{"formula": "PrBO3", "sg": "Pnma", "xc": "r2SCAN meta-GGA", "nearest neighbours (B–O) [Å]": 1.37, "nearest neighbours (Pr–O) [Å]": 2.43}